At the transition-state theory on RPBE with PBEsol's prefactor level, a lone Co adatom on stepped Pd(111) at the B step (triangular microfacet) (remark: the same calculation in r2SCAN+rVV10 missed its lab check on barriers; the adatom is metastable, as it's lower once it enters or rearranges the surface; the slab's magnetism may be an artefact; the prefactor is assumed, and may be tenfold off; only a scale, as the barrier is under 3 kT) shows a step-edge exchange rate per path for adatom descent at 250 °C of 3.2e+11 s⁻¹ and a step-edge exchange rate per path for adatom descent at 400 °C of 5.2e+11 s⁻¹.

According to r²SCAN with half a core hole, the O atom (of those within 4 Å) whose 1s level changes most at an O vacancy (charge +2) in amorphous GaZnO_x (Ga/Zn = 1/2) (remark: such values missed their lab check; a learned potential made the glass; most sites include a lasting rearrangement of the glass) has a site-averaged oxygen K-edge X-ray absorption centroid shift (6 sites bonded to 1 gallium and 2 zinc atoms, each referenced to the same atom without the defect) of -0.14 eV and a site-averaged oxygen K-edge X-ray absorption centroid shift (10 sites bonded to 1 gallium and 3 zinc atoms, each referenced to the same atom without the defect) of -0.14 eV.

At the r²SCAN+rVV10 level, ZrCp(NMe2)3 adsorbed on hydroxylated monoclinic HfO2(001), with 7.6 bridging OH per nm² (undissociated, 0.95 molecules/nm²) (remark: at best metastable, as a reacted form is lower in r2SCAN+rVV10) shows a closest bonding distance of adsorbate N to surface Hf of 2.33 angstrom, a closest bonding distance of adsorbate Zr to surface O of 2.21 angstrom, a d_min(H···N) for O-H···N hydrogen bonds donated by the surface of 1.77 angstrom, a largest Δd(Zr-N) on adsorption of 0.334 angstrom, a largest Δd(Zr-C) on adsorption of 0.132 angstrom and a largest Δd(C-N) on adsorption of 0.030 angstrom.

At the optB88-vdW//rev-vdW-DF2 level, the reaction 2 Mo(CO)6(g) + 3/2 (CH3)2NNH2(g) → Mo2N(s) + 3/2 HN(CH3)2(g) + 12 CO(g) + 1/2 NH3(g) (remark: this method missed its lab check, putting depositions too far uphill) shows an electronic contribution to the reaction energy of 7.52 eV, a thermodynamic driving force as ΔG of reaction at 200 °C, each gas at 1 bar of -0.47 eV, a thermodynamic driving force as ΔG of reaction at 300 °C, each gas at 1 bar of -1.98 eV and a thermodynamic driving force as ΔG of reaction at 400 °C, each gas at 1 bar of -3.47 eV.